First-principles data

Q: What does r2SCAN with HSE06 band edges give for Agᵢ in Ag₃Cu₃P₂S₈ [P1, triclinic] (remark: further charges may be stable)?
A: The emission width at 300 K (hole capture at charge -1) is 0.32 eV.